Simulation summary

| Compound | Symmetry | Case | Method | Energy relative to the unstrained cell [meV/atom] | Mean in-plane stress, positive in tension [GPa] |
|---|---|---|---|---|---|
| ordered Sn0.2Si0.8 | Cm | +1% isotropic strain within the (010) plane | GFN1-xTB (tight binding) | 2.295 | 1.535 |